Task: estimate the rev-vdW-DF2 result for cyclo-C(CHC)CHCHCHCH adsorbed on Ni(111).
Answer: shortest C-Ni distance (adsorbate C, surface Ni) 1.83 angstrom and longest C–C bond in the adsorbed species 1.47 angstrom